First-principles data

silylated SiO2 (α-cristobalite, (101) face) with 2.4 –OSi(CH₃)₃ and 2.4 residual OH per nm², N atom (in a molecule with no bond to the surface; bonded to H and 2 C) of intact adsorbed imidazole, 0.61 nm⁻² coverage by r2SCAN on r2SCAN+rVV10 geometries (remark: one of several forms of this termination) → Bader charge of N (ground state) -1.35 e, Bader charge of N (with the core hole, counting its charge) -1.27 e, adsorbate's gain of Bader electrons with the core hole (which overstates the charge transfer) 0.10
Si–N bond cleavage in Si(CH3)(NH2)2-NHSiH3 (SiCN cluster model) by HF with HCl in aqueous solution, 3 additional explicit water molecules, 1 M preassociated etchant, associative pathway by ωB97M-V/C-PCM//B3LYP-D4 (remark: this method missed its lab check; in ωB97M-V/SMD it lies below a neighboring minimum, so is no barrier from that side) → Gibbs energy of the second transition state relative to the separated reactants (2 H transfers, 25 °C) -53.2 kJ/mol, Gibbs energy of the third transition state relative to the separated reactants (H transfer, 25 °C) -55.0 kJ/mol
4H-carborundum (space group P63mc), (H_i–Be_Si) defect complex, 4H host, S = 1/2 center on the quasi-cubic silicon lattice site, net charge 0, near-C1 geometry by PBEsol on HSE06 geometries → net spin on all the Be atoms 0.03 electrons, net spin on all the C atoms 0.89 electrons, net spin on all the H atoms 0.00 electrons, net spin on all the Si atoms 0.08 electrons
self-standing CeO2(111) film of 5 cationic layers derived from the bulk Fm-3m fluorite structure, 3 × (O → NH) per face per cell, cell area 51 Å² by r2SCAN+rVV10 (remark: the same calculation in HSE06 missed its lab check; sensitive to the arrangement of H; the k-mesh can miss a band edge) → ionisation energy (from the bulk band edge, mean of both faces) 5.78 eV
GaN (gallium mononitride), (Mn_Ga–B_Ga) defect complex, charge +1, C1 symmetry, local vibrational mode: the 2nd highest of 10 by HSE06 at r2SCAN's lattice (remark: may lie within the host's longitudinal optical band) → harmonic wavenumber 769 cm-1
hexagonal wurtzite Al0.86B0.14N(0001) slab between the Si-terminated (111) surfaces of two CoSi2 electrodes shorted together, 8 cation planes thick, ordered alloy with zigzag chains of the rarer cation, fluorite-type CoSi2 strained to fit the film, abrupt single-domain model, at the interface that the polarization points away from by r2SCAN+rVV10 (remark: not checked against measurements; the electrode is strained by up to 7.1%; an electrode reconstructed) → areal density of contacts from the film's Al to the electrode's Co 3.6 per nm², shortest length of contacts from the film's Al to the electrode's Co 2.80 Å, mean length of contacts from the film's Al to the electrode's Co 2.87 Å
hydroxyl-covered monoclinic HfO2(-111) with OH densities of 2.3 nm⁻² (terminal) and 2.3 nm⁻² (bridging), O atom (in C11H19O2; bonded to C, and to Hf of the surface; accepting an H bond from O; one of 2 alike) of reacted 2,2,6,6-tetramethyl-3,5-heptanedione (enol) (split into C11H19O2 (on Hf) and H (on O)), 0.57 nm⁻² coverage by PBEsol ΔSCF on r2SCAN+rVV10 geometries (remark: its lab check passed, but had no case like this; other products may be lower) → core-level O 1s binding energy (from the vacuum level of the adsorbate-free surface, calibrated to one measured line) 536.72 eV, core-level O 1s binding-energy shift (relative to the substrate's own line) 1.37 eV
HfZrO4 (space group Pc), Al on Zr's site next to N on O's site, polar orthorhombic phase, Hf and Zr in alternate (001) planes, charge +1, spin 1/2, on the O site with 1 Hf and 2 Zr at a mean 2.11 Å, about C1 symmetry, nucleus: Hf with 7 O at 2.05 to 2.27 Å, 3.06 Å from the atom with the most spin by DD-PBE0 on HSE06 geometries (remark: the isotropic part lacks core polarization) → isotropic ¹⁷⁷Hf hyperfine coupling a 28.6 MHz, axial ¹⁷⁷Hf hyperfine coupling b (A∥ = a + 2b) 2.36 MHz
wurtzite AlN with Be on 4.17% of the cation sites and Sn on 4.17% of the cation sites, stress-free, one quasi-random Al44Be2Sn2N48 cell, uniform polarization reversal through the layered hexagonal structure by LDA (remark: the same calculation in r2SCAN+rVV10 missed its lab check; real films switch at far lower fields) → intrinsic coercive field from the path's steepest slope (forward) 27.5 MV/cm, intrinsic coercive field from the path's steepest slope (backward) 28.0 MV/cm
fragmentation of surface-bound Mo(CO)6 into surface-bound Mo(CO)5 and CO on the (001) face of beta-Mo2N terminated by molybdenum and nitrogen by rev-vdW-DF2 (remark: this method puts whole depositions too far uphill) → reaction energy (each species adsorbed separately) -1.55 eV
beta-trisilicon tetranitride (space group P63/m), Na_i, net charge +1 e by r2SCAN → distance from Na to N (the 3 nearest N) 2.46 Å, distance from Na to N (the 4th to 6th nearest N) 2.50 Å
amorphous ZrF4, reaction Zr* + 4 F* + 3 HBr(g) → Zr vacancy + ZrFBr3(g) + 3 HF(g) at a top Zr atom (originally bonded to 6 F), 1.39 nm² cell by ωB97M-V//r2SCAN+rVV10 (remark: r2SCAN+rVV10 missed its lab check on which materials etch; one site of one small amorphous model) → overall reaction energy per atom removed 3.62 eV
the reaction Ir(CF3C(O)CC(CF3)O)(CO)2* → Ir(CO)2* + CF3C(O)CC(CF3)O* on Ir(100) by harmonic transition-state theory on RPBE//rev-vdW-DF2 → log10 of the forward rate constant in s⁻¹ (200 °C) 11.5, log10 of the forward rate constant in s⁻¹ (300 °C) 11.8, log10 of the forward rate constant in s⁻¹ (400 °C) 11.9, log10 of the backward rate constant in s⁻¹ (300 °C, per site at unit coverages) 5.5
Co on the Ni sublattice at the Σ9 (221)[1-10] symmetric tilt GB of CsCl-ordered NiAl, Γ = 1/0.74 atoms/nm² by RPBE (remark: not checked against measurements; the cut leaves faces that lie above the crystal's plain ones) → Rice-Wang change in the work of separation per solute atom (negative if embrittling) (solute at its most stable site on either fracture surface) -0.07 eV
amorphous mixed oxide of indium, gallium and zinc in the atomic proportions 4:1:1, In atom (bonded to 6 O; 3.94 Å from the defect) at interstitial H (charge +1; as a hydroxyl; nearest metals Zn at 2.3 Å, Ga at 2.5 Å, In at 2.6 Å, In at 3.4 Å and In at 3.4 Å) by r2SCAN (remark: not checked against measurements; a learned potential made the glass; includes a lasting rearrangement of the glass; without the cell's charged background, about 0.2 eV higher per unit of positive charge; with the core hole its sign may differ) → initial-state In 1s binding-energy shift (relative to its element's mean in the defect-free film) 0.44 eV, initial-state In 1s binding-energy shift (relative to the same atom without the defect) -0.23 eV
diamond-cubic Ge (space group Fd-3m), vacancy of Ge next to interstitial H, in its lowest form at each charge by HSE06 (remark: the spin is unsure) → transition level above valence band (0/-1) 0.17 eV, pressure coefficient of the transition level's height above the valence band (0/-1) 2 meV/GPa, pressure coefficient of the transition level's depth below the conduction band (0/-1) 49 meV/GPa